compound, space group, system, method, remark, result
Ta₂Si, P3̄m1, -2% (101̄0) biaxial strain, HSE, without LO-TO splitting, ω_max(Γ) 445 1/cm
GaAl5P5As, Cm, +2% biaxial strain in the (001) plane, r²SCAN+D3(BJ), -, "elastic strain energy 9.657 meV per atom; average in-plane normal stress (+ tensile, − compressive) 3.672 GPa"
AlSiTe, R3̄m, -, rev-vdW-DF2, -, volume per atom 27.3 A^3/atom
NiPt2Ag3Bi6, R-3, -, HSE, -, "polycrystalline P-wave velocity 2.989 km s⁻¹; speed of sound (shear waves, polycrystal) 1.376 km s⁻¹; elastic Debye temperature θ_D 160.3 K"